Calculated properties

GW (G₀W₀@HSE06) run on SrCaPb (space group F-43m), start: HSE06 finished: calculated band gap = 1.29 eV